Calculated properties

DFT (PBE) predicts that the L10 NiZn(110) surface (5.8 Å thick film) has a mean distance to the nearest neighbour of 2.477 Å, a distance between the film's outermost nuclei of 3.999 Å and a shortest distance between two atoms of 2.421 Å.